DFT results

compound; symmetry; system; functional; remark; surface energy [J/m²]
PbSnSTe(1 0 0); No. 59; d_slab = 8.7 Å; DFT (PBEsol); -; 0.34
MnFeSe2(11-20); No. 164; d_slab = 5.7 Å; PET-OMat-S (machine-learned potential); -; 0.54
Ti2GaAl; Pmmm; (110) surface, 6.9 Å film; PET-OMAD-S (machine-learned potential); -; 1.73
Mg2Bi(0 1 0); No. 38; d_slab = 5.3 Å; PET-MAD-S 1.6 (machine-learned potential); -; 0.50
HfMoP; P-62m; (10-10) surface, 5.9 Å film; DFT (PBEsol); -; 2.51
Na2LiF3(10-10); No. 164; d_slab = 11.0 Å; DFT (PBE); -; 0.64
FeNiB2(1 0 0); No. 31; d_slab = 4.6 Å; DFT (PBE); doubtful; 2.95
Sr2CuO3 (distrontium cuprate); No. 71; (0 1 0) surface plane, d_slab = 8.0 Å; PBE+D3(BJ); doubtful: it includes the strain energy of another functional's geometry; 1.18
thortveitite (Sc2Si2O7); C2/m; (110) surface, 15.2 Å film; PET-OMat-S+D3(BJ) (machine-learned potential); -; 1.11
rocksalt silver chloride(0 0 1); No. 225; d_slab = 14.0 Å; PET-OMat-S (machine-learned potential); -; 0.12
MoCo2B4(1 0 0); No. 71; d_slab = 7.6 Å; r2SCAN meta-GGA; doubtful: it includes the strain energy of another functional's geometry; 3.18
TaAsP(1 0 0); No. 12; d_slab = 15.9 Å; DFT (PBEsol); -; 1.83
TiTaNbC3; I4mm; (110) surface, 8.9 Å film; PET-MAD-S 1.6 (machine-learned potential); -; 1.62
FeCo2Pd2(1 0 0); No. 12; d_slab = 10.9 Å; EAM (force field); -; 1.97
roquesite (copper indium sulfide); -; (1 1 0) surface plane, d_slab = 3.9 Å; PBEsol+D3; doubtful: it includes the strain energy of another functional's geometry; 0.62
TaNbC2; P-6m2; (11-20) surface, 3.7 Å film; r2SCAN meta-GGA; -; 2.28